First-principles data

compound	case	theory	remark	reaction energy of the ligand's uptake [eV]
(100) surface of δ-ZnCl2	reaction Zn(NMe2)* + Cl* + HNMe2(g) → Zn(NMe2)2* + HCl(g) at a top Zn atom (originally bonded to 4 Cl), simulation cell with a 1.82 nm² cross-section parallel to the surface	RPBE//r2SCAN+rVV10	not checked against measurements	1.49
fluorine-terminated m-HfO2(-111) with a F surface density of 18.3 nm⁻²	reaction Hf(CH3CN)* + CH3CN(g) → Hf(CH3CN)2* at a top Hf atom (originally bonded to already come out onto the surface, 6.3 Å from its site, and has 6 F), with surface reconstruction, 1.31 nm² surface cell	HSE06-D3(BJ)//r2SCAN+rVV10	not checked against measurements; the surface has many rebuilt forms, and lower ones may exist; the surface is metastable, as it has a lower form	-1.65
GaN(0001), with three F for every four top Ga atoms	reaction GaCl2* + F* + SiCl4(g) → GaCl3* + SiFCl3(g) at a top Ga atom (originally bonded to 3 N and 3 F), 1.40 nm² cell	rev-vdW-DF2//r2SCAN+rVV10	not checked against measurements; a state may be metastable; the polar slab has an unscreened field	-0.83
InF3(01-12)	reaction In* + F* + HCOOH(g) → In(HCOO)* + HF(g) at a top In atom (originally bonded to 6 F), 1.17 nm² cell	r2SCAN+rVV10	not checked against measurements	-0.64
amorphous SiO2 (1.4 free OH per nm²)	reaction Si* + iPrOH(g) → Si(OiPr)* + H* (on O) at a top Si atom (originally bonded to 4 O), simulation cell with a 1.45 nm² cross-section parallel to the surface	rev-vdW-DF2//r2SCAN+rVV10	not checked against measurements; one patch of a glass that a learned potential made; the site is in a strained three-membered ring; the surface is metastable, as it has a lower form	-1.76
glassy GaF3	reaction Ga(CH3)* + F* + Al(CH3)3(g) → Ga(CH3)2* + AlF(CH3)2(g) at a top Ga atom (originally bonded to 5 F), simulation cell with a 1.39 nm² cross-section parallel to the surface	RPBE//r2SCAN+rVV10	not checked against measurements; a state may be metastable; one site of one small amorphous model	-0.10
pristine wurtzite ZnO(10-10)	reaction ZnCl2* + THF(g) → ZnCl2(THF)* at a top Zn atom (originally bonded to 3 O), simulation cell with a 1.34 nm² cross-section parallel to the surface	rev-vdW-DF2//r2SCAN+rVV10	not checked against measurements; a state may be metastable	-0.87
Ir(111) with an adatom	reaction Ir* + Hacac(g) → Ir(acac)* + 0.5 H2(g) at the added Ir atom (originally bonded to 3 Ir), 1.59 nm² cell	rev-vdW-DF2//r2SCAN+rVV10	not checked against measurements; its electronic state is in doubt	-1.73
bare bixbyite In2O3(111)	reaction In(acac)2* + Hacac(g) → In(acac)3* + H* (on O) at a top In atom (originally bonded to 5 O), 1.78 nm² cell	r2SCAN+rVV10	not checked against measurements; a state may be metastable; crowded by its periodic images	-1.13
fluorine-terminated m-ZrO2(-111) with a F surface density of 18.0 nm⁻²	reaction Zr* + F* + HNMe2(g) → Zr(NMe2)* + HF(g) at a top Zr atom (originally bonded to already come out onto the surface, 6.4 Å from its site, and has 6 F), with surface reconstruction, 1.33 nm² surface cell	HSE06-D3(BJ)//r2SCAN+rVV10	not checked against measurements; includes a rearrangement of the surface; the surface has many rebuilt forms, and lower ones may exist; the surface is metastable, as it has a lower form	0.72
β-ZrF4(100) with one added ZrF4 unit	reaction Zr(acac)* + F* + Sn(acac)2(g) → Zr(acac)2* + SnF(acac)(g) at the added Zr atom (originally bonded to 6 F), 1.54 nm² cell	rev-vdW-DF2//r2SCAN+rVV10	not checked against measurements	-0.73
surface-fluorinated bixbyite Y2O3(111) (F coverage: 3.1 atoms/nm²)	reaction YCl2* + F* + HCl(g) → YCl3* + HF(g) at a top Y atom (originally bonded to 3 O and 3 F), simulation cell with a 1.94 nm² cross-section parallel to the surface	ωB97M-V//r2SCAN+rVV10	not checked against measurements; a state may be metastable	0.09
bare α-Al2O3(0001)	reaction AlCl3(NH3)* + NH3(g) → AlCl3(NH3)2* at a top Al atom (originally bonded to 3 O), 1.37 nm² cell	HSE06-D3(BJ)//r2SCAN+rVV10	not checked against measurements; a state may be metastable	-1.29
α-AlF3(01-12) at its fivefold site	reaction Al(acac)* + F* + Hacac(g) → Al(acac)2* + HF(g) at a top Al atom (originally bonded to 5 F), 1.92 nm² cell	ωB97M-V//r2SCAN+rVV10	not checked against measurements; a state may be metastable	0.17
fluorinated β-Ga2O3(010), with 11.6 F per nm²	reaction Ga(SCH3)* + F* + CH3SH(g) → Ga(SCH3)2* + HF(g) at a top Ga atom (originally bonded to 3 F and 2 O), 1.37 nm² cell	rev-vdW-DF2//r2SCAN+rVV10	not checked against measurements; a state may be metastable; the surface is metastable, as it has a lower form	-0.21
glassy AlOF	reaction Al* + CO(g) → Al(CO)* at a top Al atom (originally bonded to 4 F and 2 O), with surface reconstruction, 1.39 nm² surface cell	r2SCAN+rVV10	not checked against measurements; a state may be metastable; one site of one small amorphous model	-0.05
MgCl2(10-14)	reaction Mg* + Cl* + HBr(g) → MgBr* + HCl(g) at a top Mg atom (originally bonded to 5 Cl), 1.56 nm² cell	ωB97M-V//r2SCAN+rVV10	not checked against measurements	-0.03
LaF3 (0001) surface	reaction La* + F* + SiH4(g) → LaH* + SiH3F(g) at a top La atom (originally bonded to 9 F), simulation cell with a 1.33 nm² cross-section parallel to the surface	ωB97M-V//r2SCAN+rVV10	not checked against measurements	1.15
SrF2 (111) surface	reaction Sr(Me2amd)* + F* + H(Me2amd)(g) → Sr(Me2amd)2* + HF(g) (Me2amd = N,N'-dimethylacetamidinate) at a top Sr atom (originally bonded to 7 F), simulation cell with a 1.29 nm² cross-section parallel to the surface	HSE06-D3(BJ)//r2SCAN+rVV10	not checked against measurements	1.11
clean (-111) facet of m-HfO2	reaction Hf(CF3COO)3* + CF3COOH(g) → Hf(CF3COO)4* + H* (on O) at a top Hf atom (originally bonded to 6 O), simulation cell with a 1.31 nm² cross-section parallel to the surface	rev-vdW-DF2//r2SCAN+rVV10	not checked against measurements; a state may be metastable	-0.79
YF3(010)	reaction Y* + F* + HCl(g) → YCl* + HF(g) at a top Y atom (originally bonded to 8 F), 1.66 nm² cell	rev-vdW-DF2//r2SCAN+rVV10	not checked against measurements	0.16
clean rutile SnO2(110) surface	reaction Sn(Me2amd)* + H(Me2amd)(g) → Sn(Me2amd)2* + H* (on O) (Me2amd = N,N'-dimethylacetamidinate) at a top Sn atom (originally bonded to 5 O), simulation cell with a 1.29 nm² cross-section parallel to the surface	HSE06-D3(BJ)//r2SCAN+rVV10	not checked against measurements; a state may be metastable; sensitive to the slab's thickness	-0.48
MnCl2 (10-14) surface	reaction Mn* + pyridine(g) → Mn(py)* (py = pyridine) at a top Mn atom (originally bonded to 5 Cl), simulation cell with a 1.58 nm² cross-section parallel to the surface	RPBE//r2SCAN+rVV10	not checked against measurements	-0.55
glassy HfF4	reaction Hf(CH3)3* + F* + CH4(g) → Hf(CH3)4* + HF(g) at a top Hf atom (originally bonded to 6 F), simulation cell with a 1.39 nm² cross-section parallel to the surface	RPBE//r2SCAN+rVV10	not checked against measurements; one site of one small amorphous model	3.15
(100)-oriented β-ZrF4 surface	reaction Zr(dmae)* + F* + Hdmae(g) → Zr(dmae)2* + HF(g) (dmae = 2-dimethylaminoethoxide) at a top Zr atom (originally bonded to 6 F), simulation cell with a 1.54 nm² cross-section parallel to the surface	ωB97M-V//r2SCAN+rVV10	not checked against measurements; a state may be metastable	0.08
glassy HfOF2	reaction HfCl* + F* + SiCl4(g) → HfCl2* + SiFCl3(g) at a top Hf atom (originally bonded to 6 F), simulation cell with a 1.39 nm² cross-section parallel to the surface	rev-vdW-DF2//r2SCAN+rVV10	not checked against measurements; one site of one small amorphous model	-0.23
ZnF2 (110) surface	reaction ZnH* + F* + H2(g) → ZnH2* + HF(g) at a top Zn atom (originally bonded to 5 F), simulation cell with a 1.65 nm² cross-section parallel to the surface	ωB97M-V//r2SCAN+rVV10	not checked against measurements; a state may be metastable	1.41
5-fold site on the ScF3(100) surface	reaction Sc* + F* + Hacac(g) → Sc(acac)* + HF(g) at a top Sc atom (originally bonded to 5 F), simulation cell with a 1.62 nm² cross-section parallel to the surface	RPBE//r2SCAN+rVV10	not checked against measurements	-0.15
NiCl2 (10-14) surface	reaction NiI* + Cl* + HI(g) → NiI2* + HCl(g) at a top Ni atom (originally bonded to 5 Cl), simulation cell with a 1.44 nm² cross-section parallel to the surface	HSE06-D3(BJ)//r2SCAN+rVV10	not checked against measurements	-0.25
CuCl (110) surface	reaction Cu* + CNCH3(g) → Cu(CNCH3)* at a top Cu atom (originally bonded to 3 Cl), simulation cell with a 1.60 nm² cross-section parallel to the surface	RPBE//r2SCAN+rVV10	not checked against measurements; the whole slab distorted, so it may not be the real surface	-0.88
CoCl2(10-14)	reaction CoI* + Cl* + HI(g) → CoI2* + HCl(g) at a top Co atom (originally bonded to 5 Cl), 1.49 nm² cell	rev-vdW-DF2//r2SCAN+rVV10	not checked against measurements	-0.25
BaF2 (111) surface	reaction Ba(acac)* + F* + Hacac(g) → Ba(acac)2* + HF(g) at a top Ba atom (originally bonded to 7 F), simulation cell with a 1.48 nm² cross-section parallel to the surface	RPBE//r2SCAN+rVV10	not checked against measurements	1.13